Simulation summary

Formula & Space group & Theory & Spin moment of Mn [μB] \\
\hline
Mn7SiO12 & I41/acd & optB88-vdW & 3.88 \\